DFT results

m-hafnia, Os at the Hf position, net spin 1 μB at charge +3 and 2 μB at charge +2
functional: DD-r2SCAN
remark: the host also self-traps holes; such values missed their lab check
vertical optical transition energy for hole ionization at q = +3: 1.61 eV

α-quartz silica in P3221, trigonal, H–H defect pair (H_i–H_i), net spin 1 μB at charge -1 and 0 μB at charge -2
functional: DFT (r2SCAN)
remark: one charge is never the lowest (negative U); the pair isn't bound at some charges; such energies were too low in their lab check
vertical optical ionization energy, electron to the conduction band, initial charge state -2: 3.90 eV
classical (Franck-Condon) emission energy for radiative hole capture at charge -2: 2.70 eV

wurtzite aluminum nitride, Ge at the Al position, net spin 1 μB at charge 0 and 0 μB at charge -1
functional: DD-r2SCAN
remark: one charge is never the lowest (negative U); such values missed their lab check
vertical optical ionization energy, electron to the conduction band, initial charge state -1: 3.22 eV
classical (Franck-Condon) emission energy for radiative hole capture at charge -1: 3.43 eV

β-silicon nitride in P63/m, hexagonal, As at the N position, on the N site with 3 Si neighbours at a mean 1.74 Å, net spin 0 μB at charge -2 and 1 μB at charge -3
functional: hybrid DFT (HSE06)
remark: it has rearranged away from the named sites; one charge is never the lowest (negative U); such energies were too low in their lab check
vertical optical ionization energy, electron to the conduction band, initial charge state -3: 1.64 eV
classical (Franck-Condon) emission energy for radiative hole capture at charge -3: 4.13 eV

monoclinic ZrO2 in P21/c, Rh on Zr's site, net spin 1 μB at charge -4 and 0 μB at charge -5, in a metastable form at charge -5
functional: hybrid DFT (HSE06)
remark: one charge is never the lowest (negative U); it has rearranged away from the named sites; a lower electronic state was found; such energies were too low in their lab check
vertical optical ionization energy, electron to the conduction band, initial charge state -5: 1.63 eV

bixbyite In2O3 in Ia-3, vacancy of In, on the In site with 6 O neighbours at a mean 2.19 Å, net spin 0 μB at charge -1 and 1 μB at charge -2, in a metastable form at charge -1
functional: DD-r2SCAN
remark: one charge is never the lowest (negative U); a lower electronic state was found; the host also self-traps holes; such values missed their lab check
vertical optical transition energy for hole ionization at q = -1: 0.82 eV

monoclinic HZO in Pc, monoclinic, H interstitial, net spin 1 μB at charge 0 and 0 μB at charge -1
functional: DD-r2SCAN
remark: one charge is never the lowest (negative U); a lower electronic state was found; such values missed their lab check
vertical optical ionization energy, electron to the conduction band, initial charge state -1: 5.31 eV

corundum (aluminum oxide), Ga at the Al position, net spin 1 μB at charge -1 and 0 μB at charge -2
functional: DFT (r2SCAN)
remark: one charge is never the lowest (negative U); such energies were too low in their lab check
vertical optical ionization energy, electron to the conduction band, initial charge state -2: 2.36 eV
classical (Franck-Condon) emission energy for radiative hole capture at charge -2: 4.79 eV

hexagonal lanthana, Zr at the La position, net spin 1 μB at charge 0 and 0 μB at charge -1
functional: hybrid DFT (HSE06)
remark: such energies were too low in their lab check
vertical optical ionization energy, electron to the conduction band, initial charge state -1: 1.32 eV

β-gallium(III) oxide, vacancy–H defect pair (v_O–H_i), on the O site with 4 Ga neighbours at a mean 2.01 Å, net spin 0 μB at charge +3 and 1 μB at charge +2, in a metastable form at charge +2
functional: DFT (r2SCAN)
remark: one charge is never the lowest (negative U); the pair isn't bound at some charges; such energies were too low in their lab check
vertical optical ionization energy, electron to the conduction band, initial charge state +2: 1.31 eV

wurtzite gallium nitride, Sc–vacancy defect pair (Sc_Ga–v_N), net spin 1 μB at charge 0 and 2 μB at charge -1
functional: HISS
remark: the spin is unsure; such values missed their lab check
vertical optical ionization energy, electron to the conduction band, initial charge state -1: 1.21 eV
classical (Franck-Condon) emission energy for radiative hole capture at charge -1: 2.85 eV

diamond cubic Si in Fd-3m, Sb on Si's site next to interstitial Cl, net spin 0 μB at charge +2 and 1 μB at charge +1
functional: DD-r2SCAN
remark: one charge is never the lowest (negative U); the pair isn't bound at some charges; such values missed their lab check
vertical optical ionization energy, electron to the conduction band, initial charge state +1: 0.80 eV
classical (Franck-Condon) emission energy for radiative hole capture at charge +1: 0.35 eV

monoclinic IGZO in P2/m, monoclinic, Hf–vacancy defect pair (Hf_In–v_O), with its cations ordered, on the In site with 6 O neighbours at a mean 2.19 Å and the O site with 3 In + 1 Zn neighbours at a mean 2.12 Å, net spin 1 μB at charge +2 and 0 μB at charge +1, in a metastable form at charge +2
functional: hybrid DFT (HSE06)
remark: one charge is never the lowest (negative U); the pair isn't bound at some charges; such energies were too low in their lab check
vertical optical ionization energy, electron to the conduction band, initial charge state +1: 2.08 eV
classical (Franck-Condon) emission energy for radiative hole capture at charge +1: 0.94 eV

4H-silicon carbide, Cr at the Si position, on the quasi-cubic site of Si, net spin 3 μB at charge -1 and 4 μB at charge -2
functional: hybrid DFT (HSE06)
remark: such energies were too low in their lab check
vertical optical ionization energy, electron to the conduction band, initial charge state -2: 0.47 eV
classical (Franck-Condon) emission energy for radiative hole capture at charge -2: 2.67 eV

alpha-germanium, Pt on a lattice site, net spin 1 μB at charge -1 and 0 μB at charge -2
functional: DD-r2SCAN
remark: the spin is unsure; such values missed their lab check
vertical optical ionization energy, electron to the conduction band, initial charge state -2: 0.12 eV
classical (Franck-Condon) emission energy for radiative hole capture at charge -2: 0.59 eV